First-principles data

[PBEsol+DMFT at 600 K with a fixed double counting] orthorhombic MnSi2 (space group Fddd): magnetic-ion PDOS normalized to the total DOS at the poorer DMFT gap edge (0 when the gap is absent or determined by a wide band) = 0.00 %, mean long-time local moment on manganese in dynamical mean-field theory = 0.65 μ_B
[r2SCAN] hexagonal Ga7C (space group P6_3/mmc): volume per atom = 17.4 Å³/atom
[r²SCAN+rVV10] triclinic WCuNO6 (space group P-1): density = 5.85 g/cc, E_compound − E_competing phases = 52 meV per atom, cohesive energy Ec = 5.09 eV per atom
[r²SCAN+rVV10] Th5CdGe4 (space group R3m): volume per atom = 28.9 Å³/atom
[r2SCAN] orthorhombic AlBiO3 (space group Pna2_1), NSP calculation: E_f = -2.22 eV per atom
[r2SCAN] MgZn2Se3 (space group Cc), (010) surface: surface energy = 0.45 J/m²
[r²SCAN+rVV10] triclinic Bi4SnCr2 (space group P-1): volume per atom = 28.3 Å³/atom
[r²SCAN+U] orthorhombic CuNa2O2 (space group Cmc2_1): total magnetic moment per atom = 0.00 μB per atom
[r²SCAN+U+rVV10] trigonal MoRuBa3LiO9 (space group P-3m1): density = 6.14 g/cc, E_compound − E_competing phases = -14 meV per atom
[r²SCAN+U] NiSi(BO3)2 (space group R-3): volume per atom = 8.1 Å³/atom
[r2SCAN] monoclinic W2Mn2O9 (space group C2/c): calculated band-gap energy = 1.18 eV
[r²SCAN+U] monoclinic TiCrCa2O6 (space group P2_1/c): volume per atom = 10.8 Å³/atom